According to DFT (LDA), molybdenum aluminum carbide (Mo3AlC2) in P63/mmc has a density of states within about 0.4 eV of the Fermi energy of 0.735 states/eV per atom. According to DFT (PBEsol), O substituting for N (site 1 of 4) in Hf4Ti3N7 in R-3m (3.57% O) has a density of states within about 0.4 eV of the Fermi energy of 0.343 states/eV per atom. According to DFT (r2SCAN), In2NAs in R3m has a density of states within about 0.4 eV of the Fermi energy of 0.146 states/eV per atom. At the LAK level, titanium niobium aluminum carbide (TiNbAlC) in P-3m1 shows a density of states within about 0.4 eV of the Fermi energy of 0.315 states/eV per atom. According to RPBE, the Bi_W defect (next to 2 Ta and 6 W) in intermetallic Ta2W3Mo in Cmm2 (Bi doping level: 8.33%) has a density of states within about 0.4 eV of the Fermi energy of 0.616 states/eV per atom. At the DFT (r2SCAN) level, the Y_Sr defect in intermetallic SrAl4 in I4/mmm (1 in every 5 substituted) shows a density of states within about 0.4 eV of the Fermi energy of 0.320 states/eV per atom. According to optB88-vdW, FeB-type HfSi in Pnma has a density of states within about 0.4 eV of the Fermi energy of 0.283 states/eV per atom. According to DFT (PBEsol), N substituting for O (next to 2 Ir and 1 Ti) in TiIrO4 in Cmmm (3.12% N) has a density of states within about 0.4 eV of the Fermi energy of 0.361 states/eV per atom. At the PBEsol+U level, F substituting for O (site 1 of 2) in Pb2TiRuO6 in I4/m (16.7% F) shows a density of states within about 0.4 eV of the Fermi energy of 0.367 states/eV per atom, a spin polarisation in the vicinity of the Fermi level of -46.18 %, a total spin moment per cell of 0.974 Bohr magnetons and a largest on-site spin moment of 0.549 Bohr magnetons. According to r2SCAN+SOC, Mg substituting for Ca in Ca3NbO4 in Pm-3m (1 in 12) has a density of states within about 0.4 eV of the Fermi energy of 0.393 states/eV per atom. At the DFT (PBEsol) level, copper magnesium phosphide (Cu3Mg3P4) in P-43m shows a density of states within about 0.4 eV of the Fermi energy of 0.458 states/eV per atom. At the DFT (LDA) level, the B_i× defect in C11b WSi2 (calculated in a cell of 27 atoms) shows a density of states within about 0.4 eV of the Fermi energy of 0.224 states/eV per atom. At the rVV10 level, intermetallic TiTaRe2 in Fm-3m shows a density of states within about 0.4 eV of the Fermi energy of 0.532 states/eV per atom. According to DFT (PBE), Cu substituting for Co in Fe2CoNi in P4/mmm (25% Cu) has a density of states within about 0.4 eV of the Fermi energy of 1.097 states/eV per atom, a spin polarisation in the vicinity of the Fermi level of -70.86 %, a total spin moment per cell of 29.8 Bohr magnetons and a largest on-site spin moment of 2.738 Bohr magnetons. At the optB88-vdW level, the C_i× defect in NbZrCN in P4/mmm (calculated in a cell of 32 atoms) shows a density of states within about 0.4 eV of the Fermi energy of 0.335 states/eV per atom. At the r2SCAN+SOC level, Ta2SiGe in Imm2 shows a density of states within about 0.4 eV of the Fermi energy of 0.370 states/eV per atom.